First-principles data

With GW (G₀W₀@r2SCAN), we obtain for a neutral tellurium vacancy in Zn₄Se₃Te (Pmm2, no. 25) (32-atom supercell) a calculated width of the largest electronic gap close to EF of 2.614 eV and a calculated HOMO-LUMO gap of 2.614 eV.